DFT results

- C1 Ge3 Si2 (P3m1), V_C^{0} center, 24-atom cell, from the pure elements: LAK (remark: doubtful: it includes the strain energy of another functional's geometry) E_f -1.85 eV
- ordered Cd0.4Zn0.6S0.8Se0.2 (R3m), Se_i^{0} center, 40-atom cell, from the pure elements: PBE+D3 (remark: doubtful: it includes the strain energy of another functional's geometry) E_f 1.57 eV